Computed values

[optB88-vdW] CaYAuSn (F4̄3m): mean density of states in a window of roughly ±0.2 eV centred on EF = 0.395 states/eV per atom, ⟨vF⟩ = 4.719 10⁵ m/s
[DFT-HSE06] NbRu₂Fe(110) surface (P4/mmm), slab thickness = 11.0 Å: net magnetization = 1.12 Bohr magnetons per atom